Computed values

When a Cd substitutional on Nb (Cd_{Nb}) in cubic Laves phase Co2Nb (substituted fraction x = 1/8) is calculated with DFT (PBEsol), the density of states within about 0.4 eV of the Fermi level is 1.457 states/eV per atom, the spin polarisation near the Fermi level is -8.72 %, the net spin moment of the cell is 4.267 μB and the largest spin moment on one atom is 0.304 μB.

When a Hg substitutional on Ga (Hg_{Ga}) in hexagonal Mg-Cu-Ga compound Mg2Cu3Ga (P63/mmc, hexagonal) (substituted fraction x = 1/6) is calculated with hybrid DFT (HSE06), the density of states within about 0.4 eV of the Fermi level is 0.243 states/eV per atom.

When TaNbNi6 (Cmmm) is calculated with DFT (PBEsol), the density of states within about 0.4 eV of the Fermi level is 0.478 states/eV per atom and the energy of mixing from TaNi3 and NbNi3 in the I4/mmm structure is 0.061 meV/atom.

We ran DFT (PBEsol) on a Pt substitutional on Zr (Pt_{Zr}) (3-fold site) in hexagonal zirconium(II) oxide (16.7% Pt doping) and found that its density of states within about 0.4 eV of the Fermi level is 0.447 states/eV per atom.

When a C substitutional on N (C_{N}) (site 3 of 3) in rhombohedral Hf3ZrN3 (hafnium zirconium nitride) (R3m, rhombohedral) (substituted fraction x = 1/12) is calculated with DFT (PBEsol), the density of states within about 0.4 eV of the Fermi level is 0.438 states/eV per atom.

When tetragonal Ti-Nb-Mo-Co compound TiNb5Mo4Co2 (I4mm, tetragonal) is calculated with DFT (PBEsol), the density of states within about 0.4 eV of the Fermi level is 0.885 states/eV per atom, the shear modulus (Hill average) is 62.06 GPa, the Young's modulus (Hill average) is 170.2 GPa, the energy of mixing from Ti3Mo2Co and Nb3Mo2Co in the P4/mmm structure is -16.91 meV/atom, the Poisson's ratio (Hill average) is 0.371 and the longitudinal speed of sound in a polycrystal is 5.755 km/s.

We ran r2SCAN+rVV10 on orthorhombic Ti2Co3NiGe4 (titanium cobalt nickel germanide) (C222, orthorhombic) and found that its density of states within about 0.4 eV of the Fermi level is 0.730 states/eV per atom.

We ran r2SCAN+SOC on tetragonal Au-Cu-In compound Au12CuIn3 (P4/mmm, tetragonal) and found that its density of states within about 0.4 eV of the Fermi level is 0.317 states/eV per atom.